DFT results

At the r2SCAN+rVV10 level, trigonal copper gallium antimonide (Cu₃Ga₂Sb₃) (P3, no. 143) shows a formation energy from the elements of -0.08 eV/atom.
At the r²SCAN level, hexagonal intermetallic ThMn₃Ga₂ (P6/mmm, no. 191) shows a formation energy from the elements of -0.31 eV/atom.
At the r2SCAN+rVV10 level, orthorhombic Cu₅AlO₃S (Pca2₁, no. 29) shows a formation energy from the elements of -1.08 eV/atom.
According to r²SCAN, InZr2SiN5 (Pbcn) has a formation energy from the elements of -1.15 eV/atom.
At the r2SCAN+U level, monoclinic yttrium chromium niobium oxide (YCrNbO₆) (P2₁/c, no. 14) shows a formation energy from the elements of -3.00 eV/atom.
According to r²SCAN, hcp Fe has a formation energy from the elements of 0.17 eV/atom.
According to r²SCAN, Y2Zn2TaN5 (Cm) has a formation energy from the elements of -1.16 eV/atom.
At the r2SCAN+rVV10 level, triclinic bismuth aluminum telluride (BiAl₃Te₆) (P1, no. 1) shows a formation energy from the elements of -0.43 eV/atom.
According to r²SCAN, monoclinic intermetallic WGa (C2/m, no. 12) has a formation energy from the elements of 0.03 eV/atom.
According to r2SCAN+rVV10, rhombohedral AuNbSbTe₄ (R3m, no. 160) has a formation energy from the elements of -0.20 eV/atom.
At the r2SCAN+U+rVV10 level, orthorhombic BiCoGaO₄(O₂) (Pnma, no. 62) shows a formation energy from the elements of -1.27 eV/atom.
According to HSE06, rhombohedral iron aluminum vanadium oxide (Fe₂AlVO₆) (R3, no. 146) has a formation energy from the elements of -2.33 eV/atom.
At the r²SCAN level, monoclinic Sr₅GeAs₂ (C2/c, no. 15) (no spin) shows a formation energy from the elements of -1.08 eV/atom.
According to r²SCAN, cubic intermetallic MnBe₄Al (F4̄3m, no. 216) has a formation energy from the elements of -0.18 eV/atom.
At the r2SCAN+rVV10 level, Al2GeTe (I-42d) shows a formation energy from the elements of -0.25 eV/atom.
According to r2SCAN+rVV10, orthorhombic CuMg₃SbF₅ (Amm2, no. 38) has a formation energy from the elements of -2.65 eV/atom.